DFT results

InGaZnO4 (amorphous, quench rate = 270 K/ps), In atom (bonded to 6 O at 2.10 to 2.26 Å), defect-free, quenched sample 7 by r2SCAN meta-GGA (remark: such values missed their lab check, which had only other elements; a learned potential made the glass) => ¹¹⁵In nuclear quadrupole coupling constant (C_Q) 198 MHz, EFG asymmetry parameter η 0.61
amorphous In-Ga-O with In:Ga = 3:1, In atom (bonded to 5 O; 3.94 Å from the defect) at an O vacancy (charge 0; the missing O was bonded to 3 In and 1 Ga; nearest metals Ga at 1.6 Å, In at 1.9 Å, In at 2.4 Å, In at 2.5 Å and In at 3.7 Å) by r2SCAN meta-GGA (remark: such values missed their lab check, which had only other elements; a learned potential made the glass) => ¹¹⁵In nuclear quadrupole coupling constant (C_Q) 342 MHz, EFG asymmetry parameter η 0.48
amorphous oxide with a metal composition of In:Ga:Zn = 1:3:2, In atom (bonded to 5 O; 3.21 Å from the defect) at interstitial H (charge -1; as H on metal; nearest metals In at 1.8 Å, Ga at 2.7 Å, Ga at 2.7 Å, Zn at 2.8 Å and Zn at 2.9 Å) by r2SCAN meta-GGA (remark: such values missed their lab check, which had only other elements; a learned potential made the glass; usually not the lowest form at this charge) => ¹¹⁵In nuclear quadrupole coupling constant (C_Q) 273 MHz, EFG asymmetry parameter η 0.21
amorphous In-Ga-Zn oxide (In:Ga:Zn = 4:2:3), In atom (bonded to 6 O; 2.61 Å from the defect) at interstitial H (charge -1; as a hydroxyl; nearest metals In at 2.6 Å, In at 2.7 Å, In at 3.0 Å, Zn at 3.0 Å and In at 3.2 Å) by LAK on r2SCAN geometries (remark: such values missed their lab check, which had only other elements; a learned potential made the glass; metals trap two of the electrons, and in HSE06 such forms are almost never as stable as charge +1) => ¹¹⁵In nuclear quadrupole coupling constant (C_Q) 159 MHz